Simulation summary

* Ta2Nb2Pt in Cm, monoclinic: RPA@r2SCAN energy of mixing ΔE_mix (reference states: Nb4Pt and Ta4Pt, both in space group C2/m) 1.954 meV per atom